Simulation summary

AgLi, thin (110)-oriented layer, t ≈ 13 Å, outermost Li atoms replaced with Zr by DFT (PBEsol) → workfunction 3.5 eV
CN2Nb4 (I-4m2), (100) face, 4.4 Å thick film by r2SCAN+SOC → workfunction 3.2 eV
orthorhombic nickel germanide, (001) face, 5.7 Å thick film by DFT-LDA → workfunction 4.5 eV
Ga2PAs (C2/m), (001) surface, 13.6 Å film by DFT (PBE) → workfunction 5.0 eV